DFT results

When SnMgAu2Sr [I-4m2, no. 119] is calculated with r²SCAN, the e-ph resistivity at 300 K (I ∥ ab) is 25.15 uOhm cm, the phonon contribution to the c-axis resistivity at 300 K is 26.58 uOhm cm, the λ_e-ph is 0.495 and the electron mean free path λ (300 K) is 6.063 nm. When Ti2Ba3S6 [I4/mmm, no. 139] (under biaxial strain of -0.5% in the (001) plane) is calculated with GGA-PBEsol, the mean density of states in a window of roughly ±0.4 eV centred on E_F is 0.618 states/eV per atom, the maximum atom-resolved spin moment is 0.000 Bohr magnetons, the energy difference ΔE with respect to the unstrained lattice is 0.614 meV atom⁻¹, the mean in-plane stress σ_∥ (positive = tensile) is -0.759 GPa and the electron spin polarization in an energy window around E_F is 3.85 %.